Calculated properties

Crystal, Method, Remark, Thermochemical threshold Eth(0 K) [eV]
electron-induced heterolytic cleavage of gas-phase SrBr into the Sr cation and the Br anion, B2GP-PLYP-D3(BJ)//ωB97X-D3(BJ), not checked against measurements, 6.15